Simulation summary

crystal	space group	case	method	remark	ionization energy [eV]
ZrS2Br2	-	neutral v(S) center (site 2 of 2) in a sheet, 30-atom supercell	HISS	doubtful	7.16
Cs2ScAgF6 (110) surface	Fm-3m	6.3 Å thin film	GGA-PBEsol	-	6.32
Cd4AsSe2I	I-42m	(100) surface, 6.2 Å film	GGA-PBEsol	-	5.47
Zn2TaN3	Cmc21	(100) surface, 14.6 Å film	SCAN+rVV10	-	5.75
Al4PAsSb2	Cm	(010) surface, 4.1 Å film	HSEsol	-	5.90
ZnGeN2 (11-20) surface	R3m	8.0 Å thin film	GGA-PBEsol	-	5.52
Mg2CdZnO4 (100) surface	I-42m	7.1 Å thin film	r²SCAN	-	6.22
scheelite CaWO4 (101) surface	-	14.2 Å thin film	HSE06	-	7.15
Hf2Zr2S5Te3	Pm	two-dimensional crystal, 1-layer slab	r²SCAN+D3(BJ)	-	5.14
KGeF3	P21/m	(100) surface, 13.5 Å film	sX-LDA	-	5.91
BaZnO2 (100) surface	Pnma	6.0 Å thin film	HSE06	-	4.05
Sr3RuC4 (010) surface	C2/m	3.7 Å thin film	r²SCAN	-	2.03
ReSeTe (110) surface	F-43m	9.0 Å thin film	HISS+SOC	-	5.18
RbMgBi (100) surface	P4/nmm	4.9 Å thin film	WC	-	2.88
CsBi2F7	-	(100) film, about 7 Å thick (on the ordered crystal's own axes), with H for the outermost F	HSE06	-	7.40
ZnSb2 (001) surface	P21/c	8.6 Å thin film	GGA-PBEsol	-	4.46